Computed values

Fe₂SiP (Pmc2₁, no. 26) was studied in PBE (remark: doubtful: it includes the strain energy of another functional's geometry), where its formation energy equals -0.5 eV/atom.
Fe2Co3Ni3 (P-4m2) was studied in PBE, where its magnetic moment equals 1.5 μB/atom.
Within PBE+D3(BJ), WSeS (R3m, no. 160) (1 + 1 superlattice) is found to have a volume of 19 Å³/atom.
An isolated sheet of Zn₂PI (two layers, parallel, I over I) was studied in PBE+D3 (remark: doubtful), where its ionization potential equals 4.4 eV.